First-principles data

PET-OMAD-S (machine-learned potential) gives hexagonal Sc2N (space group P63mc, no. 186) a volume per atom of 15.6 Å³ per atom.
hybrid DFT (HSE06) gives InGa3AlAs2Sb3 (space group Cm) (at 3 GPa) a lowest zone-center optical phonon frequency (negative if imaginary) of 40.59 cm⁻¹.
DFT (r2SCAN) gives hexagonal CaBaOTe (space group P63mc, no. 186) an electron effective mass of 0.38 m_0.
DFT-PBEsol predicts that tetragonal AuNi2Pt3 (space group P4/mmm, no. 123) (P = 7.5 GPa) has a computed bandgap energy of 0.00 eV.
hybrid DFT (HSE06) predicts that YNbN2 (space group R-3m) has a computed bandgap energy of 0.00 eV.
PBEsol+D3(BJ) gives kesterite-type ZnAg2GeSe4 a heat of formation of -0.22 eV/atom.
r2SCAN+D3(BJ) predicts that trigonal IrTeBr (space group P3m1, no. 156) has a crystallographic density D_x of 8.652 g/cm^3, a mean nearest-neighbour (NN) spacing of 2.610 angstrom, a cell length a of 3.796 angstrom, a c-axis lattice parameter of 6.148 angstrom and an average nearest-neighbor distance at the 3-coordinate Br site of 2.678 angstrom.
DFT-PBEsol gives orthorhombic WSnV2S8 (space group Pmm2, no. 25) a DOS within ~0.4 eV of E_F of 0.479 states/eV per atom, a spin polarization P close to the Fermi level of 11.38 % and a largest on-site spin moment of 1.249 Bohr magnetons.
DFT (r2SCAN) gives K2NaAgF6 (space group Fm-3m) a volume per atom of 15.3 Å³ per atom.
hybrid DFT (HSE06) predicts that cubic Sc2La6SO (space group Fm-3m, no. 225) has a heat of formation of -0.96 eV/atom.
DFT (r2SCAN) gives rhombohedral AgYNa2Br6 (space group R3, no. 146) (remark: doubtful) a reciprocal of the direction-averaged inverse hole effective mass of 3.597 m_0.
DFT (r2SCAN) gives ZnTl2Se4 (space group I-42m) a crystallographic density D_x of 6.529 g/cm^3, a mean nearest-neighbour (NN) spacing of 2.529 angstrom, a cell length a of 5.935 angstrom, a c-axis lattice parameter of 11.41 angstrom and an average nearest-neighbor distance at the 4-coordinate Tl site of 2.681 angstrom.
MACE-MPA-0 (machine-learned potential) gives tetragonal ordered CdSn0.5Si0.5As2 (space group I-42m, no. 121) a volume per atom of 27.1 Å³ per atom.
DFT (r2SCAN) gives monoclinic Mo2WC3 (space group Cm, no. 8) an electron-phonon coupling constant λ of 0.178 and an electron mean free path λ (300 K) of 22.00 nm.
DFT-PBEsol gives trigonal Zn2BeMgSe4 (space group P3m1, no. 156) a computed E_g (direct) of 1.819 eV.
PET-MAD-S 1.6 (machine-learned potential) predicts that tetragonal In3AuBa (space group I4mm, no. 107) (ε_biax = -1% in the (110) plane) has a volume per atom of 27.6 Å³ per atom.
Stillinger-Weber (force field) predicts that orthorhombic ordered Hg0.4Zn0.6S0.8Se0.2 (space group Imm2, no. 44) has a shear modulus (VRH average) of 22.83 GPa, a Young's modulus (Voigt–Reuss–Hill average) of 62.16 GPa, a ν (Hill average) of 0.362, a longitudinal acoustic velocity (polycrystalline average) of 4.200 km s⁻¹, a transverse elastic wave velocity in the polycrystal of 1.956 km s⁻¹ and a Debye temperature Θ_D from the average sound velocity of 232.7 K.
MACE-MPA-0+D3(BJ) (machine-learned potential) gives triclinic NbS2IBr (space group P-1, no. 2) a volume per atom of 25.5 Å³ per atom.
rVV10 predicts that rhombohedral Ge2MnSe4 (space group R-3m, no. 166) (P = 2 GPa) (remark: without LO-TO splitting) has a highest Γ-point phonon frequency of 264 cm⁻¹.
SevenNet-0 (machine-learned potential) predicts that tetragonal CoHf3 (space group P4/mmm, no. 123) (remark: doubtful: it relaxed to a cell whose proportions differ from the given one's by over 8%) has a volume per atom of 19.0 Å³ per atom.
SCAN+rVV10 predicts that CdI2-type hafnium diselenide (P = 2 GPa) has a computed bandgap energy of 0.49 eV. In the lab, HfSe2 (P-3m1) at ambient pressure shows a band gap of 1.1 eV.
GFN1-xTB (tight binding) gives trigonal Ge5C (space group P3m1, no. 156) a volume per atom of 20.6 Å³ per atom.
PET-OMAD-S (machine-learned potential) gives La3Ga (space group I4/mmm) a lowest zone-center optical phonon frequency (negative if imaginary) of 38.87 cm⁻¹.
r2SCAN+D3(BJ) predicts that monoclinic PtSn2NbSe8 (space group P2/m, no. 10) (remark: without LO-TO splitting) has a highest Γ-point phonon frequency of 230 cm⁻¹.